DFT (r2SCAN) predicts that TaTi$_2$Ge [No. 123] has an EFG tensor eigenvalue V$_{zz}$ for Ti of -0.58 ×10²¹ V/m², an EFG asymmetry parameter η at the Ti site of 0.00, a magnitude of C$_Q$(Ti) of 3.47 MHz, a highest-frequency Ti NQR line of 0.744 MHz, an EFG tensor eigenvalue V$_{zz}$ for Ta of 22.8 ×10²¹ V/m² and an EFG asymmetry parameter η at the Ta site of 0.00.